First-principles data

ThSiS (I4/mmm) was studied in DFT (r2SCAN), where its optical dielectric constant (real part, 633 nm) equals 8.1 and its Im(ε) at 633 nm equals 9.0.
Within DFT (r2SCAN), ScHf4N5 (R-3m) is found to have an optical dielectric constant (real part, 633 nm) of -13 and an Im(ε) at 633 nm of 1.4.